At the HSE06 level, AlAsO4 (space group P1) shows a ΔE relative to the C2221 configuration of 177.9 meV/atom.
According to MS0, LaRuIrAsP (space group C222) (remark: doubtful: it includes the strain energy of another functional's geometry) has a ΔE relative to the C2221 configuration of 1.817 meV/atom.